- SrZnF4 (space group C2/c), K_Sr, 1/4 substitution: PBEsol+D3 net spin magnetisation per cell 0.995 Bohr magnetons, maximum local spin moment 0.071 Bohr magnetons
- palmierite-type Ba3Nb2O8, Au_Nb, 1/4 substitution: r2SCAN+rVV10 net spin magnetisation per cell 2 Bohr magnetons, maximum local spin moment 0.551 Bohr magnetons